| Formula | Case | Method | Remark | Electric quadrupole coupling constant C_Q of the O-17 nucleus [MHz] |
|---|---|---|---|---|
| amorphous InGaZnO4 of low density (5.53 g/cm³) | O atom (bonded to 2 In and 1 Zn; 3.08 Å from the defect) at an O vacancy holding one H (charge +1; as H on metal; the missing O was bonded to 3 In and 1 Ga; nearest metals Ga at 1.9 Å, In at 2.2 Å, In at 2.4 Å, In at 2.6 Å and Zn at 3.3 Å) | HSE06 on r2SCAN geometries | such values missed their lab check; a learned potential made the glass; includes a lasting rearrangement of the glass | 4.56 |